compound; space group; system; functional; remark; result; experiment
Ga4Al2Te3S3; Cm; -; r2SCAN; -; high-frequency dielectric constant ε_∞ (r2SCAN) 7.14; -
Y2Cu3O6; C2/m; -; a learned potential, on a structure that the potential relaxed and DFT didn't; -; "MLIP-relaxed volume (no DFT relaxation) 11.45 Å³ per atom; E_f (MLIP energy and geometry, not DFT-relaxed) -2.173 eV atom⁻¹; MLIP energy above competing phases (MLIP-relaxed structure, no DFT relaxation) 57 meV atom⁻¹"; -
magnesium aluminum oxide; I-4; (123) slab; r2SCAN; may be polar; surface energy σ 1.77 J/m²; MgAl2O4 (spinel, Fd-3m): mean surface energy = 1.8 J/m² (surface enthalpy, derived indirectly, oxide melt solution calorimetry)
cubic perovskite SrCoO3; Pm-3m; (211) surface; r2SCAN; -; work function Φ 5.65 eV; -